First-principles data

Q: What does PBEsol+D4 give for substitutional carbon on the nitrogen site (site 2 of 5) in aluminium nitride (R3m) (1 out of 35)?
A: The theoretical max. energy gap near EF is 2.988 eV and the theoretical energy separation between the highest filled and lowest empty states is 0.208 eV.
Experiment gives undoped AlN (wurtzite, P63mc) a band gap of 6.2 eV (298 K).

Task: estimate the DD-r2SCANH result for a neutral nitrogen-site vacancy in Al4NP2As (Pmm2) (32 atoms per supercell) (remark: doubtful: the run may have ended in a false, metastable or unconverged electronic or spin state).
Answer: theoretical max. energy gap near EF 0.962 eV, theoretical energy separation between the highest filled and lowest empty states 0.000 eV, cell spin magnetic moment 0.500 μB and maximum spin magnetic moment on a single atom 0.070 μB